## α-cristobalite SiO2(101) with a surface NH2 density of 4.9 nm⁻², etch step (*O)3Si(NH2) + HF(g) + H2O(g) → (*O)2SiF(NH2) + *OH + H2O(g) (HF breaking the Si-O back bond, with H2O as the proton's relay), 1.63 nm² cell
HSE06-D3(BJ)//r2SCAN+rVV10 with a ωB97M-V cluster correction results
remark: not checked against measurements; a better way to the gas may need less; the surface is metastable, as it has a lower form
desorption energy E_des of the volatile product: 0.63 eV

## Si(100)-(2×1) surface with every surface dimer terminated by one Cl per atom, etch step (*Si)SiCl3 + *Si-Cl → *Si-*Si + SiCl4(g), where the two that stay were already bonded before the step (SiCl4 leaving, with a neighbour's Cl; once the site has reacted with 2 Cl2; Ge in place of one of the site's Si neighbours), 1.18 nm² cell
RPBE//r2SCAN+rVV10 results
remark: r2SCAN+rVV10 missed its lab check on desorption; a better way to the gas may need less; a ligand bridges two atoms, which the equation doesn't show; includes the strain of a crowded layer; other bonds change too
desorption energy of the volatile product: -0.19 eV